Calculated properties

| Compound | Space group | Functional | Result |
|---|---|---|---|
| BaSr2Ga | Cmcm | r2SCAN | site moments (Ba) 0.09 μB; site moments (Sr) 0.05 μB |
| PaMo6S8 | R-3 | r2SCAN | site moments (Pa) 0.92 μB |
| ScNbSi | P4/nmm | r2SCAN | site moments (Sc) 0.25 μB; site moments (Nb) 0.07 μB |
| CuMnSn2Se5 | Cmc21 | r2SCAN | site moments (Cu) -0.11 μB; site moments (Mn) 3.71 μB |
| Li2MnScS4 | P2/m | r2SCAN | site moments (Mn) 3.81 μB |
| NbNi4Zn | F-43m | r2SCAN | site moments (Ni) 0.14 μB |
| Mg2NiPd | Fm-3m | r2SCAN | site moments (Ni) 0.25 μB; site moments (Pd) 0.05 μB |
| Cu3Cr(PO4)4 | Pm | r2SCAN | site moments (Cr) 1.87 μB |
| Fr2RbGdF6 | Fm-3m | r2SCAN | site moments (Gd) 6.83 μB |
| C5H6N2NiO6 | P-1 | r²SCAN+U+rVV10 | site moments (Ni) 1.71 μB |
| Hf6Co5Cu | Immm | r2SCAN | site moments (Cu) -0.08 μB |
| LaAl2AmO6 | Imm2 | r2SCAN | site moments (Am) 5.53 μB |